compound, space group, system, theory, result
Cd4HgSSe4, R3m, -0.8% biaxial strain in the (0001) plane, DD-r2SCANH, calculated band gap 1.16 eV
Sr₂NiAuP₂ (strontium nickel gold phosphide), #187, -, HISS, elastic constant C33 113.5 GPa; elastic constant C44 37.46 GPa; Poisson's ratio (Hill average) 0.368; longitudinal speed of sound in a polycrystal 4.130 km/s; transverse speed of sound in a polycrystal 1.885 km/s; elastic Debye temperature 227.6 K